First-principles data

| compound | symmetry | system | method | remark | result |
|---|---|---|---|---|---|
| vanadium nickel germanide (VNiGe) | Pnma | - | r²SCAN | - | magnetic moment 0.00 μ_B/atom |
| calcium scandium telluride (CaSc$_{2}$Te$_{4}$) | P2/m | - | r²SCAN | - | lattice thermal conductivity κ$_{a}$ at 300 K from r2SCAN BTE calculations 4.15 W/(m·K); κ$_{ph}$(300 K) parallel to b from the Peierls–Boltzmann equation at the r²SCAN level 4.89 W/(m·K); κ$_{ph}$ ∥ c (300 K, BTE, r2SCAN) 2.64 W/(m·K); cutoff MFP giving half of the total lattice thermal conductivity at 300 K by the BTE with the r2SCAN meta-GGA 25.4 nm; isotope-pure κ$_{ph}$ at T = 300 K, averaged over directions (BTE, r2SCAN) 3.84 W/(m·K); four-phonon contribution to the total scattering rate of heat-carrying phonons at 300 K (BTE, r2SCAN) 6.7 % |
| titanium vanadium oxide (TiV$_{3}$O$_{9}$) | C2/m | - | r2SCAN+U | - | ρ 3.69 g/cc; decomposition energy ΔE$_{d}$ (compound minus competing phases) 46 meV per atom |
| KBa2Bi2O7 | I4mm | - | r2SCAN+rVV10 | - | shear modulus G 51 GPa; E 131 GPa |
| zinc-blende GaSb | F$\bar{4}$3m | - | G0W0@HSE06 with spin-orbit coupling | - | signed inversion gap at the G0W0 level (negative when bands are inverted) 0.84 eV; classification margin from one-shot GW 0.84 eV |
| Lu-Ir-Cd compound Lu$_{4}$IrCd | F$\bar{4}$3m | - | r2SCAN, intrinsic part, bands filled at 300 K | - | σ$_{SH}$ (r2SCAN, spin ∥ spin current) 0 ħ/e S/cm; spin Hall conductivity (r2SCAN) 439 ħ/e S/cm |
| LuPtSi2 | Cmcm | - | G0W0@r2SCAN | - | τ$_{e}$ at 2 eV (G₀W₀) 15.3 fs; inelastic mean free path of electrons at 2 eV from one-shot GW 7.4 nm; inelastic mean free path of electrons at 5 eV from one-shot GW 1.2 nm; quasihole lifetime at 2 eV from one-shot GW 10.0 fs; hot-hole inelastic mean free path λ$_{h}$ at 2 eV from one-shot GW 6.27 nm |
| scandium titanium nitride (ScTiN$_{2}$) | I4$_{1}$/amd | spin-orbit: if heavy | r²SCAN | - | r2SCAN electron-phonon resistivity at 300 K in the lowest-resistivity direction, including any SOC correction 21.22 μΩ·cm; ratio of worst-direction to best-direction resistivity in r2SCAN, after any SOC correction 1.30; Ziman resistivity ρ$_{e}$-ph at T = 77 K (r²SCAN plus SOC correction, if any) 1.56 μΩ·cm; temperature coefficient of the phonon-limited resistivity at 300 K (r2SCAN, with any spin-orbit correction) 0.453 % per K; Drude relaxation time at 300 K 7.08 fs; r2SCAN plasma frequency 5.48 eV |
| sodium palladium sulfide (Na$_{2}$PdS$_{2}$) | Cmc2$_{1}$ | - | HSE06+D3 | - | atomic volume 18.6 Å³/atom |
| Ga3 P1 Se3(02$\bar{2}$1) surface | R3m | - | r2SCAN+rVV10 | may be polar | surface energy σ 0.71 J/m^2 |
| O12 Sb1 Sm6 | R$\bar{3}$ | - | HSE | 4f levels left out | computed smallest direct band-gap energy E$_{g}$,dir 1.69 eV |
| Ba1 O1 Se1 Zn1 | Cmcm | - | r²SCAN | - | electronic part of the relative permittivity at the r²SCAN level 5.18 |